Calculations on diffusion of the pair of substitutional P and a vacancy on Ni sites along the Σ5 (310)[001] symmetric tilt grain boundary in CsCl-type NiAl with r2SCAN meta-GGA (remark: not checked against measurements) yield a point-defect segregation energy from bulk NiAl (negative if exothermic) of -2.28 eV.